Simulation summary

| compound | case | theory | remark | electric quadrupole interaction constant C_Q(⁶⁷Zn) [MHz] |
|---|---|---|---|---|
| a-InGaZnO4 | Zn atom (bonded to 4 O; 3.62 Å from the defect) at an O vacancy (charge +2; the missing O was bonded to 2 Ga and 1 Zn; nearest metals Ga at 1.6 Å, Zn at 1.9 Å, Zn at 2.5 Å, Ga at 2.8 Å and Zn at 3.1 Å) | LAK on r2SCAN geometries | such values missed their lab check; a learned potential made the glass; includes a lasting rearrangement of the glass | -16.7 |